Computed values

Formula  Symmetry  Case  Method  Remark  Result
cubic diamond (carbon)  -  vacancy, charge -2, spin 1, about C3v symmetry, nucleus: C with 3 C at 1.49 to 1.50 Å, with the most spin, mean of 3 alike  r2SCAN on HSE06 geometries  in a test radical the isotropic part was over 25% off the all-electron value  A_iso(¹³C) 149 MHz; anisotropic ¹³C HFC A_aniso (A∥ = A_iso + 2A_aniso) 28.6 MHz
3C-SiC  F-43m  F on C's site, 3C polytype, charge +2, spin 1/2, about C3v symmetry, nucleus: C with 4 Si at 1.87 to 1.89 Å, 3.57 Å from the atom with the most spin, mean of 3 alike  PBEsol on HSE06 geometries  probably depends on the cell's size  A_iso(¹³C) 12.6 MHz; anisotropic ¹³C HFC A_aniso (A∥ = A_iso + 2A_aniso) 0.06 MHz; N↑ − N↓ in the atom's Voronoi cell 0.002 electrons
β-Si3N4  P63/m  interstitial C, charge +1, spin 1/2, about C1 symmetry, nucleus: C with 2 N at 1.36 to 1.50 Å and 1 Si at 1.82 Å, part of the defect and with the most spin  PBEsol on HSE06 geometries  -  A_iso(¹³C) 66.6 MHz; anisotropic ¹³C HFC A_aniso (A∥ = A_iso + 2A_aniso) 63.9 MHz; N↑ − N↓ in the atom's Voronoi cell 0.602 electrons
α-quartz silica  P3₂21, no. 154  C incorporated on the O sublattice adjacent to Sn incorporated on the Si sublattice, charge -1, spin 1/2, about C1 symmetry, nucleus: C with 1 Si at 1.78 Å and 1 Sn at 2.02 Å, part of the defect and with the most spin  DFT-HSE06  -  A_iso(¹³C) 54.4 MHz; anisotropic ¹³C HFC A_aniso (A∥ = A_iso + 2A_aniso) 66.5 MHz; N↑ − N↓ in the atom's Voronoi cell 0.830 electrons; integrated s spin density inside the atomic PAW sphere 0.020 electrons; PAW-sphere p spin population of the atom 0.371 electrons